r²SCAN run on BN [F-43m], recoiling N atom, bonded to 4 B, 184-atom cell at 0 K, kicked along [0.75 0.4 1], 54° from pointing at a bonded neighbour, on a line that passes 0.9 Å from the N atom 2.4 Å ahead, one trajectory after a recoil of 32.6 eV (remark: not checked against measurements) finished: energy stored in the relaxed damage = 14.64 eV
r2SCAN molecular dynamics run on cubic Ga1 Sb1 [F-43m], struck Sb lattice atom, PKA bonded to 4 Ga, 144-atom supercell, T = 0 K, recoil about 3° off [100] and 52° from the direction to a bonded neighbor, impact parameter 2.0 Å with the Ga atom 4.7 Å ahead (remark: not checked against measurements) finished: energy stored in the relaxed damage (after a recoil of 14.3 eV) = 6.71 eV
r2SCAN molecular dynamics run on Hf1 O2, struck Hf lattice atom, monoclinic baddeleyite, a < b < c, β = 99°, bonded to 7 O, 192-atom supercell at 0 K, recoil along [-1 0.71 -0.52], 22° from pointing at a bonded neighbour, impact parameter 0.8 Å to the O atom 4.9 Å ahead (remark: not checked against measurements) finished: energy stored in the relaxed damage (after a recoil of 32.6 eV) = 4.94 eV, energy stored in the relaxed damage (after a recoil of 35.7 eV) = 4.94 eV
r2SCAN molecular dynamics run on Sb2 Te3, struck Te lattice atom, tetradymite structure, PKA bonded to 3 Sb, 140-atom supercell at 0 K, r2SCAN+rVV10 lattice constants, recoil direction [-0.48 1 -0.52 -0.01], 46° off the nearest bond direction, impact parameter 0.2 Å to the Te atom 4.3 Å ahead (remark: not checked against measurements) finished: energy stored in the relaxed damage (after a recoil of 14.3 eV) = 3.42 eV